At the r2SCAN+rVV10 with HSE06 band edges level, P-3m1 Ag2BaS2(0001) on P42/mnm GeO2(100) shows a valence band step from GeO$_{2}$ to Ag$_{2}$BaS$_{2}$ of 3.30 eV and a conduction band step from GeO$_{2}$ to Ag$_{2}$BaS$_{2}$ of 1.54 eV.
According to r2SCAN+rVV10, BaAg$_{2}$ (011) [Imma]/LaSb (100) [Fm$\bar{3}$m] has a work of separation per unit area of 0.88 J/m^2, a minimum distance across the interface d$_{min}$ of 2.81 Å and a contact potential difference of -1.63 eV.
At the a dielectric-dependent hybrid with spin–orbit coupling level, the LaSc0.75Ga0.25O3/BaTiO3 heterojunction on LaSc0.75Ga0.25O3(001) (remark: this method failed a lab check: barrier for electrons) shows a conduction band step from LaSc0.75Ga0.25O3 to BaTiO3 of -2.894 eV.
At the r2SCAN+rVV10 with HSE06 band edges level, SrCuAs (10$\bar{1}$2) [P6$_{3}$/mmc] contacted by BiTi$_{8}$O$_{7}$ (010) [Cmmm] (remark: this method failed a lab check: a barrier's change between two metals on one substrate) shows an n-type SBH of 0.43 eV and a p-type SBH of 0.09 eV.
At the HSE level, Pd substituting for Ti at the TiSi(111)/Si(001) interface (2D concentration of 1.12×10¹⁴ atoms per cm²) (remark: another sort of site lies lower; an idealized interface; the same calculation in r2SCAN failed its lab check) shows an energy of segregation to the interface from within TiSi of -1.01 eV and an electron barrier change due to interface doping, Φ$_{Bn}$(doped) − Φ$_{Bn}$(clean) of 0.04 eV.
According to r2SCAN+rVV10, Ir (110) [Fm$\bar{3}$m]/Ag$_{2}$GeO$_{3}$ (001) [P2$_{1}$2$_{1}$2$_{1}$] has a minimum distance across the interface d$_{min}$ of 1.95 Å and a dipole potential step across the interface of -1.12 eV.
According to HSE06 with spin–orbit coupling, the In$_{0.5}$Al$_{0.5}$As$_{0.9375}$Sb$_{0.0625}$/In$_{0.4375}$Ga$_{0.5625}$As$_{0.9375}$Sb$_{0.0625}$ heterojunction on In$_{0.625}$Ga$_{0.375}$As(001) has a conduction band step from In$_{0.5}$Al$_{0.5}$As$_{0.9375}$Sb$_{0.0625}$ to In$_{0.4375}$Ga$_{0.5625}$As$_{0.9375}$Sb$_{0.0625}$ of -0.485 eV, a valence band step from In$_{0.4375}$Ga$_{0.5625}$As$_{0.9375}$Sb$_{0.0625}$ to In$_{0.5}$Al$_{0.5}$As$_{0.9375}$Sb$_{0.0625}$ of -0.277 eV, a calculated band gap of In$_{0.5}$Al$_{0.5}$As$_{0.9375}$Sb$_{0.0625}$ of 1.229 eV and a calculated band gap of In$_{0.4375}$Ga$_{0.5625}$As$_{0.9375}$Sb$_{0.0625}$ of 0.467 eV.
According to r2SCAN+rVV10, LaPd$_{3}$ (110) [Pm$\bar{3}$m]/BaTiO$_{3}$ (11$\bar{2}$0) [R3m] has a minimum distance across the interface d$_{min}$ of 2.52 Å and a dipole potential step across the interface of -0.06 eV.
According to r2SCAN+rVV10, I-42d CdGeAs2(100) on P63cm YInO3(11-20) has a work of separation per unit area of 0.94 J/m^2, a minimum distance across the interface d$_{min}$ of 1.82 Å and a dipole potential step across the interface of 0.58 eV.
According to r2SCAN+rVV10, VN (001) covered by Cu (001) has an interface separation energy of 1.82 J/m^2, an adhesion energy W$_{ad}$ (capped at twice the metal's surface energy) of 1.82 J/m^2, an equilibrium wetting angle θ$_{eq}$ of 96 ° and a separation between the metal and substrate slabs of 2.11 Å.
At the r²SCAN level, the Cu$_{2}$As–diamond (111) interface shows an interface energy E$_{int}$ of 3.21 J/m^2.
At the r2SCAN+rVV10 with HSE06 band edges level, a film of CaPtO$_{3}$ (110) [Cmcm] on Si$_{2}$N$_{2}$O (110) [Cmc2$_{1}$] shows a valence band step from Si$_{2}$N$_{2}$O to CaPtO$_{3}$ of -0.16 eV and a conduction band step from Si$_{2}$N$_{2}$O to CaPtO$_{3}$ of -3.70 eV.
According to r2SCAN with HSE06 band edges, the PtSn–Si (111) interface (remark: this method failed its lab check) has an n-type SBH of 0.62 eV and a p-type SBH of 0.50 eV.
At the r2SCAN+rVV10 level, P-3m1 La2O3(0001) on Fm-3m ZrN(100) (remark: this method missed its lab check) shows a film material's bulk k-value (static, out-of-plane) of 24.9 and a bulk electronic dielectric constant of the film material normal to the interface of 4.42.
At the r²SCAN level, Cr3Si on 4H-SiC(000-1) shows an interface energy E$_{int}$ of 2.67 J/m^2.
At the r2SCAN+rVV10 level, single-layer GeSe contacted by IrTe$_{2}$ shows an energy per unit area to separate the interface into unrelaxed slabs of 0.397 J/m^2, a sheet-to-surface distance of 3.254 Å, a contact work function of 5.069 eV and a vacuum level change (sheet-covered minus bare surface) of -0.203 eV.